{"compound": "gas-phase dissociation Si(vinyl)Cl → SiCl + C2H3", "method": "B2GP-PLYP-D3(BJ)//ωB97X-D3(BJ)", "remark": "not checked against measurements", "bond dissociation energy at 0 K [eV]": 3.59}
{"compound": "the gas-phase dissociation MoO2(OMe) → MoO2 + OCH3", "method": "B2GP-PLYP-D3(BJ)//ωB97X-D3(BJ)", "remark": "not checked against measurements", "bond dissociation energy at 0 K [eV]": 4.54}
{"compound": "dissociation of SiHF2Br into SiHF2 and Br in the gas phase", "method": "r2SCAN-D4//ωB97X-D3(BJ)", "remark": "not checked against measurements", "bond dissociation energy at 0 K [eV]": 4.16}
{"compound": "gas-phase dissociation InH2Et → InHEt + H", "method": "ωB97M-V//ωB97X-D3(BJ)", "remark": "not checked against measurements", "bond dissociation energy at 0 K [eV]": 3.04}
{"compound": "gas-phase dissociation Mo(NtBu)(NH2)2 → Mo(NH2)2 + NtBu", "method": "PBE0-D3(BJ)//ωB97X-D3(BJ)", "remark": "not checked against measurements; a ground state's spin is unsure", "bond dissociation energy at 0 K [eV]": 4.20}
{"compound": "gas-phase dissociation GaMeBr → GaBr + CH3", "method": "CCSD(T)//ωB97X-D3(BJ)", "remark": "not checked against measurements", "bond dissociation energy at 0 K [eV]": 0.84}
{"compound": "the gas-phase dissociation SnH2(iPr) → SnH(iPr) + H", "method": "r2SCAN-D4//ωB97X-D3(BJ)", "remark": "not checked against measurements", "bond dissociation energy at 0 K [eV]": 2.15}
{"compound": "gas-phase dissociation SiF(NMe2)3 → Si(NMe2)3 + F", "method": "r2SCAN-D4//ωB97X-D3(BJ)", "remark": "not checked against measurements", "bond dissociation energy at 0 K [eV]": 6.82}
{"compound": "the gas-phase dissociation SnCl(NH2)2 → SnCl(NH2) + NH2", "method": "B2GP-PLYP-D3(BJ)//ωB97X-D3(BJ)", "remark": "not checked against measurements", "bond dissociation energy at 0 K [eV]": 1.10}
{"compound": "dissociation of ZrHCl3 into ZrCl3 and H in the gas phase", "method": "r2SCAN-D4//ωB97X-D3(BJ)", "remark": "not checked against measurements", "bond dissociation energy at 0 K [eV]": 2.85}
{"compound": "gas-phase dissociation PhEt → CH2Ph + CH3", "system": "parent molecule: ethylbenzene", "method": "CCSD(T)//ωB97X-D3(BJ)", "remark": "not checked against measurements", "bond dissociation energy at 0 K [eV]": 3.31}
{"compound": "gas-phase dissociation In(allyl)Me → InMe + allyl", "method": "r2SCAN-D4//ωB97X-D3(BJ)", "remark": "not checked against measurements", "bond dissociation energy at 0 K [eV]": 0.51}
{"compound": "dissociation of IrH(CO)3 into Ir(CO)3 and H in the gas phase", "method": "r2SCAN-D4//ωB97X-D3(BJ)", "remark": "not checked against measurements", "bond dissociation energy at 0 K [eV]": 3.25}
{"compound": "the gas-phase dissociation Ru(allyl)Br → Ru(allyl) + Br", "method": "r2SCAN-D4//ωB97X-D3(BJ)", "remark": "not checked against measurements", "bond dissociation energy at 0 K [eV]": 3.84}
{"compound": "the gas-phase dissociation SnMe(vinyl) → Sn(vinyl) + CH3", "method": "CCSD(T)//ωB97X-D3(BJ)", "remark": "not checked against measurements", "bond dissociation energy at 0 K [eV]": 2.38}
{"compound": "gas-phase dissociation HfMeF2 → HfMeF + F", "method": "ωB97M-V//ωB97X-D3(BJ)", "remark": "not checked against measurements; the spin-orbit correction may lower a closed shell slightly too much", "bond dissociation energy at 0 K [eV]": 6.74}